DFT results

HSE06 gives interstitial H in amorphous In-Ga-Zn-O with an In:Ga:Zn atomic ratio of 1:3:2 (remark: a learned potential made the glass; not checked against measurements; in r2SCAN it would probably ionise first at some sites; a larger cell would probably lower r2SCAN's barrier at some sites) a site-to-site standard deviation of the minimum single-hop barrier from metal-bound H to a hydroxyl, q = -1 of 0.32 eV.
rev-vdW-DF2 on r2SCAN+rVV10 geometries gives single W atom on free-standing monolayer 1H-WS2 with one S of the top layer substituted by O (remark: the same calculation in r2SCAN+rVV10 missed its lab check) an energy at the penetration transition state, referenced to the free atom of -0.06 eV and an energy difference between the penetration transition state and an adatom on the pristine sheet, positive if the transition state is higher of 1.56 eV.
r2SCAN on r2SCAN+rVV10 geometries predicts that a Cl atom (bonded to Al; one of 3 alike) of intact adsorbed AlCl3 on (101) face of alpha-cristobalite (SiO2) bearing 4.9 silicon-bonded CH3 groups per square nanometer (surface coverage 0.61 nm⁻²) has a Bader charge on Cl in the ground state of -0.80 e, a Q_Bader of Cl (final state, incl. core-hole charge) of 0.02 e, an extra electrons in the adsorbate's Bader volumes with the core hole relative to the ground state (overestimate of charge transfer) of 0.10 and a max–min spread in initial-state Cl 2p3/2 chemical shifts among like atoms of 0.12 eV.
rev-vdW-DF2 predicts that the decomposition of surface-bound AlH2Cl to surface-bound AlH2 and chlorine adatom on Ir(111) (remark: this method missed its lab check; a bond is so stretched that an adsorbate may be little more than its pieces; the barrier may be far too high, as the path may not begin at the reactant's lowest pose) has an activation energy from the adsorbed reactant of 1.32 eV.
r2SCAN+rVV10 on rescaled r2SCAN geometries gives interstitial B in OsAl [Pm-3m] (under 1 bar each of B2H6 and H2, if no compound forms) (remark: not checked against measurements; beyond the dilute limit, so only a formal value) a log10 of the boron solubility (atoms per host atom) at 400 °C of -1.6 and a log10 of the boron solubility (atoms per host atom) at 800 °C of 1.0.
LAK on r2SCAN geometries predicts that an O atom (bonded to 1 In, 1 Ga and 1 Zn; to 2 In, 1 Ga and 1 Zn without the defect; 3.70 Å from the defect) at interstitial H (charge -1; as a hydroxyl; nearest metals Ga at 2.4 Å, In at 2.6 Å, Ga at 2.7 Å, Ga at 2.9 Å and Zn at 3.1 Å) in a-InGaZnO4 cooled at a rate of 3 × 10¹² K/s (remark: such values missed their lab check; a learned potential made the glass; metals trap two of the electrons, and in HSE06 such forms are almost never as stable as charge +1) has a ¹⁷O quadrupolar coupling constant C_Q of -2.90 MHz.
PBEsol (partly with r2SCAN force constants) + T-matrix and Boltzmann transport gives interstitial N in zinc-blende GeSi [F-43m] (ordered model, charge -1, no free-carrier scattering, 1e20 defects/cm³) (remark: the same calculation in r2SCAN missed its lab check on dopants that give free carriers; from a small supercell, whose images affect the defect strongly; the real, disordered material conducts heat much less well) an average rate of phonon scattering by defects at 0.5 THz from bond-stiffness changes alone of 0.049 ns⁻¹, an average rate of phonon scattering by defects at 1 THz from bond-stiffness changes alone of 1.0 ns⁻¹, an average rate of phonon scattering by defects at 1.5 THz from bond-stiffness changes alone of 13 ns⁻¹, an average rate of phonon scattering by defects at 2 THz from bond-stiffness changes alone of 110 ns⁻¹, an average rate of phonon scattering by defects at 3 THz from bond-stiffness changes alone of 71 ns⁻¹ and an average rate of phonon scattering by defects at 4 THz from bond-stiffness changes alone of 60 ns⁻¹.
r2SCAN-D4/SMD//B3LYP-D4 predicts that the aqueous cleavage of the Si-N bond of Si(NH2)2F-NHSiH3 (a cluster model of silicon nitride) by water (helped by ethylenediamine) (3 further explicit waters, etchant at 1 mol/L, associative path) (remark: this method missed its lab check) has a G(INT3, adduct) − G(separated reactants) at 25 °C of 11.5 kJ/mol and a relative Gibbs energy of the post-reaction complex (25 °C, separated reactants as zero) of -45.1 kJ/mol.
LC-ωPBE-D3(BJ)/SMD//B3LYP-D4 predicts that the aqueous cleavage of the Y-O bond of Y(OH)2(H2O)-OY(OH)2(H2O) (a cluster model of Y2O3) by HF with H3O⁺ (3 further explicit waters, etchant at 1 mol/L, its parts already together, a path on which the metal first binds the new group) (remark: this method missed its lab check; includes the metal's uptake of water; the metal may hold too few waters; forms with a further bridge, which can be much lower, were left out) has a Gibbs free energy of association of the separated reactants into the reactant complex at 25 °C of -175.3 kJ/mol, a Gibbs free energy change at 25 °C from the separated reactants to transition state 1 (Y-F bond-forming step) of -153.4 kJ/mol, a free-energy difference at 25 °C (first intermediate, with the bond intact and a non-water entering group attached to the metal, minus separated reactants) of -186.6 kJ/mol, a TS2 free energy vs. free reactants (2 H transfers, 25 °C) of -161.8 kJ/mol, a relative free energy of the bond-intact second intermediate bearing a new non-aqua ligand on the metal (25 °C, sum of isolated reactants set to zero) of -160.3 kJ/mol and a relative Gibbs energy of the post-reaction complex (25 °C, separated reactants as zero) of -153.9 kJ/mol.
r2SCAN gives interstitial Ni in amorphous Si3N4 (defect charge +1, energetically preferred site of each cell, arithmetic mean over cells) (remark: this method missed its lab check; a learned potential made the glass; the guest binds to a flaw of the glass in some cells) a nearest-neighbor distance of Ni of 1.96 Å.
CCSD(T)//ωB97X-D3(BJ) predicts that the unimolecular decomposition of MoH2F2(g) to MoH2F(g) and F(g) (remark: not checked against measurements; a ground state's spin is unsure) has a D_0 of 5.37 eV.
r2SCAN+rVV10//rev-vdW-DF2 predicts that the reaction MoCpN* → MoN* + (Cp)* on Mo/N-terminated β-Mo2N(001) (remark: the same calculation in rev-vdW-DF2 missed its lab check; DFT didn't follow the whole path) has an activation energy from the adsorbed reactant of 1.01 eV.
ωB97X-D3(BJ) gives gaseous SiH(NCO) (name: hydrido(isocyanato)silicon) a net atomic charge of silicon in the Hirshfeld scheme of 0.30 e, a net atomic charge of hydrogen in the Hirshfeld scheme of -0.10 e and a Hirshfeld charge on the isocyanato ligand of -0.20 e.
ωB97M-V/SMD//B3LYP-D4 predicts that the second transition state in the aqueous cleavage of the Si-O bond of SiF3-OH by OH⁻ (3 further explicit waters, etchant at 1 mol/L, associative path; at this point: Si-O forms) has a Si–O(leaving group) Wiberg bond index of 0.62, an intrinsic atomic orbital (IAO) charge on the Si center of 1.97 e, a net atomic charge of the leaving O from IAO population analysis of -0.89 e and a Si-O Wiberg bond order (forming bond) of 0.15.
HSE06 on r2SCAN geometries gives a Zn atom (bonded to 3 O; to 4 O without the defect; 2.54 Å from the defect) at an O vacancy (charge +2; the missing O was bonded to 4 Zn; nearest metals Zn at 2.4 Å, Zn at 2.5 Å, Zn at 2.5 Å, Zn at 2.7 Å and Zn at 3.6 Å) in a-Ga-Zn-O (cation ratio Ga:Zn = 1:5) (remark: such values missed their lab check; a learned potential made the glass) a ⁶⁷Zn quadrupolar coupling constant C_Q of 57.1 MHz.
ωB97X-D3(BJ) gives gaseous ZrI3 (name: zirconium triiodide) a distance from central Zr to ligand I of 2.652 Å and an I–Zr–I angle of 120 deg.
scalar-relativistic MP2 predicts that an isolated neutral Ag–Pt atom pair (lowest state found, head-on (180° c.m. scattering), c.m. energies) (remark: not checked against measurements; lacks spin-orbit coupling, which matters here) has a r_min(E = 1 eV) of 1.968 Å, a r_min(E = 3 eV) of 1.879 Å, a r_min(E = 10 eV) of 1.706 Å, a r_min(E = 30 eV) of 1.496 Å and a r_min(E = 100 eV) of 1.232 Å.
LDA predicts that indium- and tantalum-doped TiO2 anatase (2 In and 2 Ta in place of titanium in 8 formula units) (lowest-energy configuration in the search, zero-stress geometry, symmetry P-1, a ≤ b along the parent anatase axes) (remark: the same calculation in PBEsol on the r2SCAN+rVV10 structure missed its lab check) has an ε_∞ along a of 5.67, an ion-clamped dielectric constant along b of 5.40 and a high-frequency dielectric constant along c of 5.17.
HSE06+rVV10 on r2SCAN+rVV10 geometries predicts that one Co atom on free-standing pristine hexagonal bilayer SiO2 (where it lands, in a periodic sheet of 84 atoms) has a HOMO energy relative to the vacuum level on the atom's side of -5.15 eV and an absolute LUMO level on the vacuum scale, atom side of -3.21 eV.
r2SCAN+rVV10 gives anatase-type TiO2 ((001) film clamped to the lattice of SrVO3, space group I41/amd, the ideal anatase cell's axes a ≤ b) (remark: not checked against measurements) a cell parameter a of 3.818 Å, a cell parameter along the b axis of 3.818 Å, a c lattice parameter of 9.375 Å and a V per formula unit of 34.17 Å3.
LDA predicts that polar orthorhombic (Pca21) Hf0.5Zr0.5O2 with Mn on 6.25% of the cation sites and compensating vacancies on 3.12% of the O sites (stress-free, one quasi-random Hf15Zr15Mn2O62 cell, uniform polarization reversal with the polar and spacer layers swapping roles) (remark: the same calculation in r2SCAN+rVV10 missed its lab check; real films switch at far lower fields) has a homogeneous-switching coercive field from the path's steepest slope, forward of 9.2 MV/cm and an intrinsic E_c from the steepest slope of the path (backward) of 5.5 MV/cm.
B2GP-PLYP-D3(BJ)//ωB97X-D3(BJ) gives the gas-phase dissociative ionization e⁻ + SiMe2(OEt) → SiMe(OEt)⁺ + CH3 + 2 e⁻ (remark: not checked against measurements) a thermodynamic threshold energy at 0 K of 9.88 eV.
ωB97M-V//ωB97X-D3(BJ) predicts that the gas-phase dissociation Ir(acac)⁺ → Ir + acac⁺ (rearranged) (acac: acetylacetonato) (remark: not checked against measurements; includes a large, rough spin-orbit shift) has a 0 K dissociation energy of 4.64 eV.
CCSD(T)//ωB97X-D3(BJ) gives gas-phase OH⁺ formation via e⁻ + SiF(OH)3 → SiF(OH)2 + OH⁺ + 2e⁻ (remark: not checked against measurements) a thermodynamic threshold energy at 0 K of 18.87 eV.
r2SCAN gives Pd3TlH [Pm-3m] (r2SCAN-relaxed structure) a Sharvin conductance per unit area through the (001) plane of 0.151 ×10¹⁵ S/m², a Sharvin conductance per unit area through the (110) plane of 0.154 ×10¹⁵ S/m² and a Sharvin conductance per unit area through the (111) plane of 0.157 ×10¹⁵ S/m².
r2SCAN predicts that an interstitial Pd atom in wurtzite ZnO [P63mc] (remark: the spin is unsure; a lower state may be missing) has a number of unpaired electrons (q = +3) of 1, a number of unpaired electrons (q = +1) of 1, a number of unpaired electrons (q = 0) of 0.0, a local magnetic moment on the Pd atom in charge state +3, within its PAW sphere of 0.54 Bohr magnetons and a local magnetic moment on the Pd atom in charge state +1, within its PAW sphere of 0.57 Bohr magnetons.
r2SCAN+rVV10 gives wurtzite AlN with Yb on 25% of the cation sites (stress-free, one quasi-random Al36Yb12N48 cell) an ε_⊥^S (static, E ⊥ c) of 9.10 and a static k value along c at fixed strain of 11.68.
ωB97M-V//ωB97X-D3(BJ) gives the gas-phase ion-pair formation e⁻ + ZrF3(NH2) → ZrF3⁺ + NH2⁻ + e⁻ (remark: not checked against measurements) a thermodynamic threshold energy at 0 K of 11.57 eV.
r2SCAN with a full core hole gives a hydroxyl's O at interstitial H (charge +1) in non-crystalline In2O3 (remark: such values missed their lab check; a learned potential made the glass; some sites aren't minima in HSE06; some sites include a lasting rearrangement of the glass) an average shift in the center of gravity of the O K-edge absorption spectrum relative to the same atom without the defect (16 sites) of 1.08 eV, an O K-edge XAS center-of-mass shift relative to the same atom with no defect (bottom of the range over 16 sites) of 0.60 eV, a defect-induced shift of the O K-edge XAS centroid for the same atom (highest of 16 sites) of 1.81 eV, a 1σ(ΔE_centroid) for O K-edge absorption over 16 sites of 0.32 eV, a shift of the centroid of the O K-edge absorption (relative to the same atom without the defect, mean over the 4 sites where it's bonded to 2 In) of 1.16 eV and a shift of the centroid of the O K-edge absorption (relative to the same atom without the defect, mean over the 11 sites where it's bonded to 3 In) of 1.05 eV.
r2SCAN+rVV10 gives an adatom of Ru on free-standing monolayer 2H-MoTe2 (remark: the same atoms are lower as another defect; not checked against measurements) a neutral defect formation energy (hcp ruthenium reference) of 3.96 eV.
vdW-DF2 gives acetic acid adsorbed on bare NiSi(010), in the setting Pnma, whose b is the shortest axis (molecular adsorbate, areal density 0.89 nm⁻²) (remark: not checked against measurements; the thin slab distorts; the surface is metastable, as it has a lower form; at best metastable, as a reacted form is lower in r2SCAN+rVV10) an electronic adsorption energy ΔE_ads, exothermic negative of -1.06 eV.
r2SCAN+rVV10 gives one K atom on free-standing pristine monolayer 1H-MoSe2 (remark: not checked against measurements) a through-sheet diffusion barrier from where the atom lands of 8.01 eV.